When La8GaSn2 (#12) is calculated with r2SCAN, the minimum lanthanum–gallium bond distance d_min is 3.10 angstrom and the minimum lanthanum–tin bond distance d_min is 3.34 angstrom.
When Zr2Zn16In (#160) is calculated with r2SCAN, the dNN(Zn–Zn) is 2.45 angstrom, the minimum zinc–indium bond distance d_min is 2.67 angstrom and the minimum zirconium–zinc bond distance d_min is 2.92 angstrom.
We ran r2SCAN on Rh5Al2As (#55) and found that its minimum rhodium–arsenic bond distance d_min is 2.40 angstrom and its minimum rhodium–aluminum bond distance d_min is 2.47 angstrom.
We ran r2SCAN+U on Mn2FeTa6O18 (C2/m) and found that its minimum tantalum–oxygen bond distance d_min is 1.97 angstrom, its minimum iron–oxygen bond distance d_min is 2.08 angstrom and its minimum manganese–oxygen bond distance d_min is 2.13 angstrom.
When C14H28Cu2O20 (#2) is calculated with r2SCAN+rVV10, the minimum hydrogen–oxygen bond distance d_min is 0.97 angstrom, the minimum hydrogen–carbon bond distance d_min is 1.08 angstrom, the minimum carbon–oxygen bond distance d_min is 1.25 angstrom, the dNN(C–C) is 1.37 angstrom and the minimum copper–oxygen bond distance d_min is 1.95 angstrom.
When AcAgTeSe (#166) is calculated with r2SCAN+rVV10, the minimum silver–tellurium bond distance d_min is 2.91 angstrom and the minimum actinium–selenium bond distance d_min is 3.00 angstrom.
When Y2ScCu6 (P6/mmm) is calculated with r2SCAN, the dNN(Cu–Cu) is 2.39 angstrom, the minimum scandium–copper bond distance d_min is 2.94 angstrom and the minimum yttrium–copper bond distance d_min is 2.97 angstrom.
We ran r2SCAN+rVV10 on Rb3NaPu2Se6 (#12) and found that its minimum plutonium–selenium bond distance d_min is 2.84 angstrom, its minimum sodium–selenium bond distance d_min is 3.03 angstrom and its minimum rubidium–selenium bond distance d_min is 3.33 angstrom.